First-principles data

[HISS + transition-state theory with r²SCAN prefactors] V_O defect in amorphous InGaZnO₄, 168-atom model no. 7 (remark: a learned potential made the glass; not checked against measurements; corrected for the glass's own relaxation): log10 of the defect diffusivity in cm²/s, charge +2, 100 °C = -25.4, log10 of the defect diffusivity in cm²/s, charge +2, 200 °C = -20.1, log10 of the defect diffusivity in cm²/s, charge +2, 300 °C = -16.7
[rev-vdW-DF2] SiH(CH₃)₃ adsorbed on Ru(0001) precovered with 3.1 Me-amd per nm², 1.59 nm² cell, Me-amd: N,N'-dimethylacetamidinate: net atoms-in-molecules (AIM) charge of the adsorbate = 0.00 e, work-function difference between the surface with and without the adsorbate = -0.06 eV, ω_max of the adsorbate (harmonic) = 3012 cm-1
[RPBE//r²SCAN+rVV10] β-phase ZrF₄(1̄11), reaction ZrH2* + 2 F* → Zr vacancy + ZrH2F2(g) at a top Zr atom (originally bonded to 6 F), lateral cell area of 1.80 nm² (remark: not checked against measurements): energy required for desorption of the etch product = 1.22 eV
[r²SCAN ΔSCF on r²SCAN+rVV10 geometries] bare monoclinic-phase HfO₂ (001) substrate, Al atom (in C4H10Al; bonded to 2 C, and to 2 O of the surface) of reacted AlEt3 (split into C4H10Al (on Hf and O) and C2H5 (on Hf)), coverage 0.95 × 10¹⁴ cm⁻² (remark: its lab check passed, but had no case like this; the surface is metastable, as it has a lower form; its calibration, in a metal, may not carry over; other products may be lower): BE(Al 2p3/2) relative to E_vac of the surface prior to adsorption (single-line experimental calibration) = 78.53 eV
[r2SCAN] single Ge impurity in hydrogenated a-SiC with 42% H, charge: 0, configurational average over supercells (remark: the glass is a bond-switching model): M_tot (migration transition state) = 0.0 μ_B, NN distance of Ge (migration transition state, TS) = 1.87 Å, strain energy of the glass at the transition state of migration = 0.94 eV
[TASK on r²SCAN+rVV10 geometries] (001)-oriented polar orthorhombic ZrO₂ (space group Pca2_1) between short-circuited (110)-oriented tungsten electrodes, 8 cation planes thick, bcc W strained to fit the film, abrupt single-domain model, polarization counted from cubic fluorite, with 1/2 O added for each outermost cation at its top interface, polarized away from the top interface (remark: not checked against measurements): top-contact Schottky barrier for electrons minus that of the stoichiometric contact = -0.07 eV
[r²SCAN+rVV10//rev-vdW-DF2] RhCl₃ adsorbed on Si-terminated MnP-structured RhSi(011) (b < a < c) precovered with 15.2 H nm⁻², simulation cell of 1.58 nm² in the surface plane (remark: the same calculation in rev-vdW-DF2 missed its lab check on clean surfaces; an adsorbed state may be short-lived; it may split as it lands): shift in adsorption energy vs. the clean surface (positive if weaker) = 1.23 eV
[optB86b-vdW on r²SCAN geometries] ZrC (Fm-3m), Os migration by the interstitial mechanism (remark: not checked against measurements): Em (3D) = 0.90 eV, formation energy of the highest transition state for Os migration, referenced to bulk Os = 9.29 eV
[r²SCAN-D4/SMD//B3LYP-D4] aqueous-phase scission of the silicon–oxygen bond in SiF₃-OSi(OH)F₂ (a molecular model for SiO₂) by the HF₂⁻ ion, 3 additional explicit H₂O, etchant at 1 mol L⁻¹, associative reaction path (remark: this method missed its lab check; the change with temperature is unreliable): common logarithm of the transition-state theory (TST) rate per bond per second in 1 molar etchant at 80 °C = 8.8
[HSE06] a C vacancy near the interface of SiO2 on 4H-SiC(1-100), 2.1 Å into the 4H-SiC from interface 2, at a site bonded to 4 Si (remark: one site in one model; this method missed its lab check): effective U for charge state -1 = 0.27 eV
[ωB97M(2) with measured sublimation enthalpies] reaction Rh(EtCp)(CO)2(g) + 5/14 CH3CH(CH3)OH(g) → Rh(s) + 5/7 cyclo[C(CHCH3)CHCHCHCH](g) + 5/14 CH3C(CH2)OH(g) + 2 CH2CO(g) (remark: the same calculation in ωB97M-V missed its lab check): ΔrH(298 K) = 3.30 eV
[binary-encounter-Bethe (BEB) theory on G0W0 levels//ωB97X-D3(BJ)] gaseous WHF, name: fluorohydridotungsten (remark: not checked against measurements): maximum of the total ionization cross section σ_ion(E) for electron collisions = 7.77 Å², electron energy at the ionization cross section maximum = 72 eV
[RPBE//rev-vdW-DF2] the reaction Mo(C6H6)2(g) + Si2H6(g) → MoSi2(s) + 2 C6H6(g) + 3 H2(g) (remark: this method missed its lab check, putting depositions too far uphill): ΔE_rxn (electronic) = -3.35 eV, ΔG_rxn (200 °C, each gas at 1 bar) = -5.06 eV, ΔG_rxn (300 °C, each gas at 1 bar) = -5.40 eV, ΔG_rxn (400 °C, each gas at 1 bar) = -5.73 eV
[r²SCAN ΔSCF on r²SCAN+rVV10 geometries] clean (010) surface of β-Ga₂O₃, surface Ga atom (bonded to 3 O, and to Cl of the adsorbate; level with the adsorbate-free surface's top heavy atom) beside reacted BCl3 (split into BCl2 (on Ga and O) and Cl (on Ga)), coverage 0.73 × 10¹⁴ cm⁻² (remark: its lab check passed, but had no case like this; the surface is metastable, as it has a lower form; other products may be lower): Ga 2p3/2 CLS relative to the substrate component = 1.07 eV, initial-state part of BE(Ga 2p3/2) − BE(substrate Ga 2p3/2) = 1.12 eV, core-hole screening contribution to the Ga 2p3/2 BE shift relative to the substrate signal = -0.05 eV
[LAK on r²SCAN geometries] amorphous indium gallium zinc oxide with an atomic ratio of In:Ga:Zn = 5:1:3, Zn atom (bonded to 4 O at 1.98 to 2.05 Å), quenched, defect-free, sample ID 5 (remark: such values missed their lab check; a learned potential made the glass; the sign means little, as η is near 1): C_Q (e²qQ/h) of ⁶⁷Zn = 16.3 MHz
[r²SCAN+rVV10] Mg₃CdTe₄ (#215), niobium at the cadmium position, ordered alloy (remark: the spin is unsure): unpaired electron count at charge +2 = 1, unpaired electron count at charge +1 = 2, unpaired electron count at charge 0 = 3, Nb site-projected magnetic moment inside the PAW augmentation sphere, defect charge +2 = 0.81 μ_B, Nb site-projected magnetic moment inside the PAW augmentation sphere, defect charge +1 = 1.46 μ_B, Nb site-projected magnetic moment inside the PAW augmentation sphere, defect charge 0 = 1.99 μ_B
[DLPNO-CCSD(T)/CBS//B3LYP-D4 plus ωB97M-V/SMD solvation] oxidation of the Si–H bond in SiH(OH)₂-H by HO₂⁻ in water, with 3 extra water molecules treated explicitly, 1 mol L⁻¹ etchant, oxidation via a multistep mechanism (remark: this method missed its lab check; the change with temperature is unreliable): common logarithm of the transition-state theory (TST) rate per bond per second in 1 molar etchant at 80 °C = 5.1
[TASK] H-decorated O vacancy near the interface of amorphous La₂O₃ on amorphous SiO₂, in the amorphous SiO₂, 1.6 Å away from interface 1 (remark: one site in one model; the passivant doesn't stay bonded at the defect; the defect moves or rebonds away from this site; an unsure charge correction; its depth differs with its charge; the same calculation in HSE06 missed its lab check): thermodynamic transition level ε(+3/+1) relative to the valence band maximum of amorphous La₂O₃ = 2.59 eV
[RPBE on rescaled r²SCAN geometries] trinickel aluminide (Ni₃Al) (#221), V_Ni–P complex, P uptake from PH₃ with H₂ evolution, at a site bordered by 8 Ni and 4 Al, counting the cost of creating the vacancy by moving one Ni to its elemental phase (remark: not checked against measurements; run without spin, though r2SCAN would give the crystal moments): solution energy E_sol excluding zero-point energy = -0.76 eV, dissolution energy with r2SCAN zero-point correction = -0.94 eV
[HSE06] In₄AsP₃ (#215), interstitial potassium atom, ordered alloy (remark: a lower state may be missing; this method missed its lab check): q_max (stable charge states) = 1 e, lowest stable net charge = 0.00 e
[HSE06] N_O near the interface of the SiO₂-capped polar faces of GaN, amorphous SiO₂ on GaN(0001) (Ga face), interface no. 1, 1.3 Å from the interface into the SiO₂, nearest neighbours 1 Ga + 1 Si (remark: one site in one model): total spin magnetic moment (q = +3) = 0.00 μ_B, closest-neighbor bond length of the N atom, to another N, charge state +3 = 1.088 Å, IAO atomic charge of N for the defect in charge state +3 = 0.23 e
[r2SCAN] amorphous Ga-Zn-O with Ga:Zn = 1:5, Zn atom (bonded to 4 O; 2.80 Å from the defect) at interstitial H (charge -1; as a hydroxyl; nearest metals Ga at 2.4 Å, Zn at 2.4 Å, Zn at 2.8 Å, Zn at 3.0 Å and Zn at 3.1 Å) (remark: not checked against measurements; a learned potential made the glass; metals trap two of the electrons, and in HSE06 such forms are almost never as stable as charge +1; includes a lasting rearrangement of the glass; without the cell's charged background, about 0.2 eV higher per unit of positive charge; with the core hole its sign may differ): initial-state zinc 1s core-electron binding energy minus its mean value in the film without defects = -0.14 eV, initial-state zinc 1s core-electron binding energy minus that of the same atom without the defect = 0.21 eV
[ωB97M-V/SMD//B3LYP-D4] rupture of the Ti–O linkage of TiF₃–OSi(OH)₃ (a molecular model of titanium silicate) on reaction with HF in water, plus 3 explicit H2O, etchant conc. 1 M, route beginning with attachment of the incoming group to the metal (remark: this method missed its lab check; includes the metal's uptake of water; the metal may hold too few waters; forms with a further bridge, which can be much lower, were left out): electronic energy of the entrance-channel complex relative to the separated-reactant asymptote = -102.3 kJ mol⁻¹, E_elec rel. to isolated reactants (TS1, Ti-F formation/H transfer) = -71.4 kJ mol⁻¹, ΔE_elec of Int1 (incoming non-aqua ligand coordinated to the metal, bond not yet cleaved) relative to infinitely separated reactants = -113.7 kJ mol⁻¹, Eel(TS2, H transfer) − Eel(separated reactants) = -105.0 kJ mol⁻¹, electronic energy, with respect to the isolated reactants, of the second intermediate with the bond unbroken and a new group other than H2O bound to the metal centre = -117.6 kJ mol⁻¹, ΔE(TS3, Ti–O cleavage) relative to isolated reactants = -81.2 kJ mol⁻¹
[RPBE//rev-vdW-DF2] IrCl3 adsorbed on Si-terminated IrSi(011) (axes b < a < c) precovered with 7.6 CH3 per nm², simulation cell of 1.57 nm² in the surface plane (remark: the same calculation in rev-vdW-DF2 missed its lab check on clean surfaces; the layer rearranges into a higher form than its reference, and a lower one may exist; it may split as it lands): energy of adsorption (negative = exothermic) = 0.10 eV